Simulation summary

We ran RPBE on rescaled r²SCAN geometries on one additional B atom incorporated in an amorphous WSi2 matrix (in one cell, at the highest saddle of the easiest endless path, with nearby atoms Si 2.07, Si 2.10, Si 2.11, Si 2.16, W 2.18 Å away, without zero-point energy) (remark: not checked against measurements; for H in metallic glasses such barriers are mostly above the measured ones; a learned potential made the glass) and found that its activation energy for B permeation per atom, with respect to α-rhombohedral B is 1.51 eV. When an extra C atom in amorphous Ti35Al15N50 (mean over cells, without zero-point energy) is calculated with RPBE on rescaled r²SCAN geometries (remark: not checked against measurements; the glass itself settled at a saddle, which makes this unsure; an unconverged hop may be higher; for H in metallic glasses such barriers are mostly above the measured ones; a learned potential made the glass), the Q_perm per atom, from diamond is 2.71 eV.